Computed values

We ran B2GP-PLYP-D3(BJ)//ωB97X-D3(BJ) on the RuClBr2 + Br channel of gas-phase RuClBr3 dissociation (remark: not checked against measurements) and found that its bond dissociation energy at 0 K is 2.35 eV.
We ran rev-vdW-DF2//r²SCAN+rVV10 on the etch step (*Si)2SiF2 + H2O(g) → (*Si)SiF2(OH) + *SiH (H2O breaking the Si-Si back bond; once the site has reacted with 1 F2) on F-terminated Si(111) (one F per surface Si atom) (1.15 nm² surface cell) (remark: not checked against measurements; an adsorbed atom starts beneath the surface) and found that its adsorption energy before reaction (negative if bound) is -0.31 eV and its reaction energy (from the separated reactants to the product, at the best site found) is -0.84 eV.
When [Ca(NH3)(H2O)7]2+ in water (singlet, square-antiprismatic coordination) is calculated with ωB97M-V/SMD//B3LYP-D4 with no outer waters, the HOMO energy is -11.086 eV, the LUMO energy (may be a diffuse state) is 0.305 eV, the continuum solvation energy is -799.6 kJ/mol and the dipole moment (about the center of mass) is 2.28 D.
We ran r²SCAN+rVV10 on W single atom + V_S(top) + V_S(bottom), nearest pair, in free-standing 1T-TiS2 monolayer (relaxed adsorption geometry) (remark: this method missed its lab check) and found that its distance from the sheet's mid-plane is 1.78 Å.
We ran LAK with a full core hole on r²SCAN geometries on an O atom (of a hydroxyl; neighbours Zn at 2.09 Å (which has 4 O), Zn at 2.11 Å (4 O), In at 2.26 Å (6 O); H at 0.975 Å; 0.98 Å from the defect) at interstitial H (charge +1; as a hydroxyl; nearest metals Zn at 2.4 Å, In at 2.5 Å, Zn at 2.6 Å, Ga at 3.3 Å and Ga at 3.7 Å) in InGaZnO4 (amorphous, low density, 4.75 g/cm³) (1 eV line broadening, absolute energy scale set by the measured peak of ZnO) (remark: not checked against measurements; a learned potential made the glass) and found that its peak cross-section of the O K-edge absorption (1st of 3 peaks) is 1.39 Mb, its peak cross-section of the O K-edge absorption (2nd of 3 peaks) is 1.42 Mb and its peak cross-section of the O K-edge absorption (3rd of 3 peaks) is 0.65 Mb.
When C2H5* → CH3CH* + H* on Co/Si-terminated CoSi(100) is calculated with optB88-vdW//rev-vdW-DF2 (remark: the same calculation in rev-vdW-DF2 missed its lab check), the activation barrier from the adsorbed reactant is 0.50 eV.
We ran optB88-vdW//rev-vdW-DF2 on AlI3(a) → AlI2(a) + I(a) on the Cu(111) facet (remark: this method puts whole depositions too far uphill) and found that its reaction energy (each species adsorbed separately) is 0.04 eV.
When the reaction O-MoCl4* + H2O → O-MoCl3(OH)* + HCl (co-reactant's ligand exchange; following O-H* + MoCl5 → O-MoCl4* + HCl; the grafted Mo is bonded to two O of the surface) on hydroxylated monoclinic HfO2(-111) with 2.3×10¹⁴ cm⁻² terminal and 2.3×10¹⁴ cm⁻² bridging OH groups (1.31 nm² surface cell) is calculated with transition-state theory on rev-vdW-DF2//r²SCAN+rVV10 (remark: r2SCAN+rVV10 missed its lab check on barriers; a higher saddle may lie on the way; the barrier may be largely the molecule's release from another site), the log10 of the rate of crossing the barrier in s⁻¹ (from the gas at 1 Torr, per free site, 300 °C) is -4.0, the log10 of the rate of crossing the barrier in s⁻¹ (from the gas at 1 Torr, per free site, 400 °C) is -3.1, the log10 of the rate constant of crossing the barrier in s⁻¹ (from the adsorbed state, 100 °C) is -12.3, the log10 of the rate constant of crossing the barrier in s⁻¹ (from the adsorbed state, 200 °C) is -6.9, the log10 of the rate constant of crossing the barrier in s⁻¹ (from the adsorbed state, 300 °C) is -3.4 and the log10 of the rate constant of crossing the barrier in s⁻¹ (from the adsorbed state, 400 °C) is -1.0.
We ran r²SCAN on a Ru_Al center in scandium trialuminide [Pm-3m, #221] (remark: not checked against measurements) and found that its solution energy (against bulk Ru and bulk Al) is -0.56 eV.
When the mean line of the regular Hf atoms 3 to 5.5 Å from the metal in the monoclinic HfO2(010) in a stack of O-enriched TiN(001)/monoclinic HfO2(010)/TiN(001) heterostructure (O excess of 3.7 nm⁻²) is calculated with PBEsol on r²SCAN geometries (remark: one small model of the interface; the frozen core made Hf's shifts 21% too large in test molecules), the standard deviation over atoms of the initial-state Hf 4f shift is 0.25 eV.
We ran rev-vdW-DF2 on TiF adspecies on the Al termination of Al3Ti(110) and found that its shortest bond from adsorbate Ti to surface Al is 2.67 Å and its Ti-F bond length within the adsorbate is 1.79 Å.
When an O_F center in rhombohedral aluminium fluoride (Δμi = 0 for all elements, relative to the elemental phases) is calculated with HSE (remark: not checked against measurements), the formation energy with Fermi level in mid gap is 3.78 eV, the most stable charge with Fermi level in mid gap is -1 e, the formation energy with Fermi level at valence band top (charge +1) is 2.02 eV, the formation energy with Fermi level at valence band top (charge 0) is 3.86 eV and the formation energy with Fermi level at valence band top (charge -1) is 9.05 eV.